First-principles data

compound, space group, case, measured, method, remark, result
Be-Al compound BeAl, #187, 8 GPa, -, GGA-PBE, -, volume 11.9 Å³/atom
zirconium germanate, #119, (110)-plane biaxial strain: +3%, -, HSE06@PBE, -, computed band gap 4.39 eV
diamond (carbon), -, -, "shear modulus 535.7 GPa (diamond, isotropic polycrystal average), Young's modulus 1000 GPa (diamond), C11 1076 GPa (diamond, 300 K), C12 125.2 GPa (cubic, 298 K), C44 575.8 GPa (diamond, single crystal, 298 K)", LDA, -, shear modulus (Hill average) 545.0 GPa; Young's modulus (Hill average) 1179 GPa; elastic constant C11 1107 GPa; elastic constant C12 150.1 GPa; elastic constant C44 594.4 GPa
MnMoB2 (manganese molybdenum boride), #119, keeping the WMoB2 lattice, -, GGA-PBEsol, -, density of states within about 0.2 eV of the Fermi level 0.442 states/eV per atom; spin polarisation near the Fermi level -12.35 %; largest spin moment on one atom 2.010 μB
GeTeO4, #65, keeping the SnTeO4 lattice, -, MACE-MPA-0+D3(BJ) (machine-learned potential), without LO-TO splitting, highest zone-center phonon frequency 521 cm-1
MgCaZnO3 (magnesium calcium zinc oxide), #156, -, -, GGA-PBEsol, -, density 3.627 g/cm³; mean distance to the nearest neighbour 2.006 Å; lattice constant a 3.364 Å; lattice constant c 8.305 Å; mean distance from the Ca site to its 4 nearest neighbours 2.177 Å
HfTaTe4 (hafnium tantalum telluride), -, "two-dimensional crystal, in-plane strain: +2%, biaxial", -, LDA, -, density of states within about 0.2 eV of the Fermi level 0.522 states/eV per atom
SiSn, Pmm2, -, -, PET-MAD-S 1.6 (machine-learned potential), without LO-TO splitting, highest zone-center phonon frequency 414 cm-1